According to optB88-vdW, a neutral Sc vacancy in ScRhCu2 [P4/mmm] (32-atom cell) has a density of states N(E) averaged over approximately E_F ± 0.4 eV of 0.271 states/eV per atom.
At the DFT-r2SCAN level, the scheelite-type LiBiF4 (101) surface (4.8-Å-thick slab) shows an ionization energy of 7.4 eV.
At the HSE06+D3(BJ) level, neutral Se_Pt (site 2 of 2) in trigonal SnPt4Se10 [P-3m1] (45-atom supercell) shows a density of states N(E) averaged over approximately E_F ± 0.4 eV of 0.081 states/eV per atom.
According to DFT-PBEsol, the (110) surface of Ta2MnFe [P4/mmm] (4.3 Å film) has a density of states N(E) averaged over approximately E_F ± 0.2 eV of 1.176 states/eV per atom and a maximum local spin moment of 0.000 Bohr magnetons.